DFT results

Al4Sb3As [P-43m], As-site O, ordered alloy by DD-RSH-CAM => nearest-neighbour O–Al distance, charge state +1 1.92 Å, off-center distance of the O dopant, charge state +1 0.67 Å, nearest-neighbour O–Al distance, charge state -1 1.85 Å, off-center distance of the O dopant, charge state -1 0.89 Å